Simulation summary

[r²SCAN+SOC] BaBi2Se4 (Cmcm), p-type conduction (remark: The undoped crystal's own electrons and holes change the coefficient by 10 μV/K or more up to 10¹⁸ per cm³ at 300 K, up to 10¹⁹ at 600 K and up to 10²⁰ at 900 K, and the second set's often at heavier doping and lower temperature too. Those values, of which some even have their sign reversed, hang on the gap, and on giving electrons and holes the same relaxation time. r2SCAN usually makes a gap too narrow. HSE06 gives these bands a gap of 0.38 eV): (PF/τ)_max (300 K) = 18 ×10¹⁰ W/(m K² s), (PF/τ)_max (600 K) = 30 ×10¹⁰ W/(m K² s), (PF/τ)_max (900 K) = 36 ×10¹⁰ W/(m K² s)